According to r²SCAN, rhombohedral Mn2PdCuSb2 in #160 has a size of the Cu NMR quadrupolar coupling CQ of 3.57 MHz and a highest ν_NQR(Cu) of 1.79 MHz.
According to r²SCAN, LaNiRhGaSn in P4/nmm has a size of the Ni NMR quadrupolar coupling CQ of 6.54 MHz, a highest ν_NQR(Ni) of 3.27 MHz, a main component Vzz of the EFG tensor at Ga of -1.25 ×10²¹ V/m², an EFG asymmetry parameter η at the Ga site of 0.00, a size of the Ga NMR quadrupolar coupling CQ of 5.19 MHz and a highest ν_NQR(Ga) of 2.59 MHz.
At the r²SCAN level, orthorhombic LaRuZn2 in #62 shows a size of the Ru NMR quadrupolar coupling CQ of 191 MHz, a highest ν_NQR(Ru) of 56.4 MHz, a main component Vzz of the EFG tensor at Zn of 8.40 ×10²¹ V/m², an EFG asymmetry parameter η at the Zn site of 0.52, a size of the Zn NMR quadrupolar coupling CQ of 24.8 MHz and a highest ν_NQR(Zn) of 7.10 MHz.
According to r2SCAN+rVV10, trigonal ordered Hg1.5Cd1.5SbBr3 in #164 has a size of the Br NMR quadrupolar coupling CQ of 143 MHz and a highest ν_NQR(Br) of 80.3 MHz.